First-principles data

crystal, system, theory, remark, adsorption energy (negative if bound) [eV]
HCl adsorbate on α-quartz SiO2(0001) with 9.7 F atoms nm⁻², "coverage 0.70 × 10¹⁴ cm⁻², molecular state", rev-vdW-DF2//r²SCAN+rVV10, not checked against measurements, -0.16